Formula & Space group & System & Theory & Result \\
\hline
Na$_{2}$SrV$_{4}$O$_{12}$ & P4/nbm, #125 & 300 K & r2SCAN meta-GGA & C$_{v}$-weighted anharmonic phonon linewidth as % of frequency 3.3 \\
monoclinic WO3 & P21/c & Nb on W's site, site 4e at 0.47 0.53 0.72, in the growth that favours it most & r²SCAN with HSE06 band edges & formation energy in the +2 charge state with the Fermi level at the valence band maximum -0.61 eV; formation energy in the -1 charge state with the Fermi level at the valence band maximum 2.65 eV \\
BGO (Bi$_{4}$Ge$_{3}$O$_{12}$) & - & point defect Ge$_{\mathrm{i}}$ & r²SCAN with HSE06 band edges & emission peak energy for radiative hole capture in charge state 0 0.90 eV \\
ULi$_2$Br$_6$ & P$\bar{3}$1c, trigonal & - & r²SCAN+rVV10 & onset of opposite-spin states below the top of the valence band 1.50 eV; conduction band edge splitting ΔE$_{c}$ between spin channels 0.80 eV \\